First-principles data

| formula | space group | method | bulk modulus B0 [GPa] |
|---|---|---|---|
| O2 W1 | R3m | r²SCAN+D3(BJ) | 118 |